Formula	Symmetry	System	Theory	Remark	Energy of formation [eV]
Cs2Rb	Fmmm, orthorhombic	neutral Cs-site vacancy, Rb-rich case, periodic cell with 27 atoms	PET-MAD-S 1.6 (machine-learned potential)	doubtful: it relaxed to a cell whose proportions differ from the given one's by over 8%	0.21